| Crystal | Symmetry | Case | Method | Remark | Surface energy [J/m^2] | experimental value |
|---|---|---|---|---|---|---|
| GeSi2N4 | P21/m | (010) surface, 6.0 Å film | GGA-PBEsol | - | 2.53 | - |
| Ta2GeTe | Imm2 | (010) surface, 3.6 Å film | GGA-PBE | doubtful: it includes the strain energy of another functional's geometry | 1.45 | - |
| orthorhombic SrMgO2 (0 0 1) | Pnma | 17.1 Å film | MACE-MPA-0 (machine-learned potential) | - | 1.05 | - |
| Sc4AlGaN6 | C2/m | (010) surface, 4.6 Å film | r2SCAN+D3(BJ) | - | 3.51 | - |
| monoclinic Cu3In2AlO6 (1 0 0) | C2/m | 15.2 Å film | GGA-PBEsol | - | 1.24 | - |
| ZnSnCTe | R3m | (11-20) surface, 5.7 Å film | revPBE | doubtful: it includes the strain energy of another functional's geometry | 0.19 | - |
| CoPdNi | P3m1 | (11-20) surface, 6.5 Å film | PET-OMat-S (machine-learned potential) | - | 1.85 | - |
| tetragonal FeRu (1 1 0) | P4/mmm | 9.1 Å film | MACE-MPA-0 (machine-learned potential) | - | 2.35 | - |
| Pt2GeSi | Pmc21 | (010) surface, 12.0 Å film | PET-OMat-S (machine-learned potential) | - | 1.48 | - |
| orthorhombic Ti2NbCN2 (0 0 1) | Immm | 4.6 Å film | GGA-PBEsol | - | 2.78 | - |
| SiWO4 | Cmmm | (100) surface, 6.4 Å film | GGA-PBEsol | - | 1.16 | - |
| rhombohedral ordered AlP0.5As0.5 (11-20) | R3m | 9.9 Å film | PBE+D3 | doubtful: it includes the strain energy of another functional's geometry | 1.01 | - |
| CuPt-type In0.5Ga0.5As (11-20) | - | 4.2 Å film | MS2 | doubtful: it includes the strain energy of another functional's geometry | 0.48 | - |
| rock-salt VC | Fm-3m | (001) surface, 4.1 Å film | GGA-PBEsol | - | 1.67 | VC (Fm-3m): mean surface energy 1.35 J/m² |
| hexagonal molybdenum mononitride (10-10) | P6_3/mmc | 12.3 Å film | MACE-MPA-0 (machine-learned potential) | - | 1.70 | - |
| cubic NaO3Br (0 0 1) | P2_13 | 13.3 Å film | GGA-PBEsol | - | 0.19 | - |